First-principles data

## As₆GaIn₆Sb (Cm), tellurium-on-arsenic substitution (TeAs) (site 2 of 6), 1 of 18 replaced
DFT-HSE06 results
computed E_LUMO − E_HOMO: 0.000 eV

## Al₂As₂InN (I-4m2)
HLE16 results
computed E_LUMO − E_HOMO: 0.016 eV

## C15 Al₂Pu
r²SCAN+SOC results
computed E_LUMO − E_HOMO: 0.000 eV

## CuGaO₃SSr₂ (P4/nmm), tin-on-gallium substitution (SnGa), x_Sn = 25%
DD-r²SCANH results
computed E_LUMO − E_HOMO: 0.000 eV

## IN₃Rb₂ (P4/mbm), selenium-on-nitrogen substitution (SeN) (5-fold site), 1 of 12 replaced
r²SCAN0 results
computed E_LUMO − E_HOMO: 2.663 eV
net spin magnetic moment per cell: 1 μ_B
maximum spin magnetic moment on a single atom: 0.235 μ_B

## Cd3Hg3S5Te (P3m1), Ga substituting for Hg (site 3 of 3), 1 in 9
DFT-HSE06 results
computed E_LUMO − E_HOMO: 0.000 eV

## AsIn₆P₃Sb₂ (Pm), selenium-on-phosphorus substitution (SeP) (site 2 of 3), 1 of 6 replaced
DFT-HSE06 results
computed E_LUMO − E_HOMO: 0.000 eV

## Mg₆NiO₈ (Fm-3m), neutral missing oxygen atom (VO) (5-fold site), simulation box of 60 atoms
DD-r²SCANH results
computed E_LUMO − E_HOMO: 2.580 eV

## 4H-tin(IV) sulfide, silver-on-tin substitution (AgSn), 1 of 8 replaced
HSE06+D3(BJ) results
computed E_LUMO − E_HOMO: 0.000 eV

## C40 moly disilicide, bromine-on-silicon substitution (BrSi), 1 of 18 replaced
DFT-HSE06 results
computed E_LUMO − E_HOMO: 0.000 eV

## Cd₂Hg₃S₃Se₂ (Imm2), antimony-on-selenium substitution (SbSe) (site 2 of 2), 1 of 6 replaced
DFT-HSE06 results
computed E_LUMO − E_HOMO: 0.000 eV
net spin magnetic moment per cell: 1 μ_B
maximum spin magnetic moment on a single atom: 0.264 μ_B

## Hg₅S₃Se₃Zn (P3m1), antimony-on-selenium substitution (SbSe) (site 1 of 3), 1 of 9 replaced
DFT-HSE06 results
computed E_LUMO − E_HOMO: 0.000 eV

## GeSi₇ (R3m), neutral missing silicon atom (VSi) (site 7 of 14), simulation box of 48 atoms
r²SCAN+SOC results
computed E_LUMO − E_HOMO: 0.000 eV

## In4GaAlAs6 (Pm), neutral H interstitial, 24-atom cell
OFR2 results
computed E_LUMO − E_HOMO: 0.000 eV

## As₃BiGa₄ (Amm2), germanium-on-arsenic substitution (GeAs) (site 1 of 2), x_Ge = 16.7%
DFT-HSE06 results
computed E_LUMO − E_HOMO: 0.000 eV

## CdHg₃S₂Te₂ (Amm2), neutral sulfur-on-tellurium antisite (STe) (next to 4 Hg), simulation box of 32 atoms
PBEsol+D3 results
computed E_LUMO − E_HOMO: 0.000 eV